Simulation summary

band alignment in G0W0 (on r²SCAN's bands) gives a (001)-oriented aluminum metaborate surface (P2_1/c) an E_vac − E_VBM (G0W0, lowest-energy surface) of 11.29 eV and a depth of the G0W0 conduction band minimum below the vacuum level at the most stable surface of 2.38 eV.
band alignment in G0W0 (on r²SCAN's bands) predicts that a (001)-oriented Ra2VO2N2H surface (Pnma) has an E_vac − E_VBM (G0W0, lowest-energy surface) of 4.66 eV and an EA (G0W0) of -0.29 eV.
band alignment in G0W0 (on r²SCAN's bands) gives a (100)-oriented Ba4MgTeO8 surface (Cmmm) an E_vac − E_VBM (G0W0, lowest-energy surface) of 4.59 eV and an EA (G0W0) of 0.02 eV.
band alignment in G0W0 (on r²SCAN's bands) gives the (0001) surface of Y3O3(OH)Se (R-3m) an E_vac − E_VBM (G0W0, lowest-energy surface) of 3.47 eV and an EA (G0W0) of -0.51 eV.
band alignment in G0W0 (on r²SCAN's bands) gives a (0001)-oriented Rb2BaMo2O8 surface (R-3m) (remark: the crystal distorts in a learned potential) an E_vac − E_VBM (G0W0, lowest-energy surface) of 6.92 eV and a depth of the G0W0 conduction band minimum below the vacuum level at the most stable surface of -0.40 eV.
band alignment in G0W0 (on r²SCAN's bands) gives a (010)-oriented RbGa2Al5O2N6 surface (Cmc2_1) an E_vac − E_VBM (G0W0, lowest-energy surface) of 2.02 eV and an EA (G0W0) of -2.74 eV.
band alignment in G0W0 (on r²SCAN's bands) predicts that a (10-10)-oriented Rb3Al2H3F6 surface (P6_3/m) has an E_vac − E_VBM (G0W0, lowest-energy surface) of 7.49 eV and a depth of the G0W0 conduction band minimum below the vacuum level at the most stable surface of -0.20 eV.
band alignment in G0W0 (on r²SCAN's bands) gives the (001) surface of LiZn8InSe7S3 (P2/m) an E_vac − E_VBM (G0W0, lowest-energy surface) of 7.50 eV and an EA (G0W0) of 4.73 eV.